Task: estimate the r2SCAN result for ruthenium solute at the Σ5 (310)[001] coincidence-site-lattice symmetric tilt boundary in bcc molybdenum (1 solute atom per 0.78 nm²) (remark: not checked against measurements).
Answer: free-surface segregation energy from a substitutional site in bulk Mo (negative if bound) (solute at its most stable site on either fracture surface) -0.93 eV